{"compound": "N2O on a clean silicon (100) surface, p(2×2) reconstruction with asymmetric (buckled) dimers", "system": "intact molecule, surface coverage 0.85 nm^-2", "method": "RPBE-D3//r2SCAN+rVV10", "remark": "the same calculation in r2SCAN+rVV10 missed its lab check; at best metastable, as a reacted form is lower in r2SCAN+rVV10", "E_slab+ads − E_slab − E_ads,free [eV]": -0.61}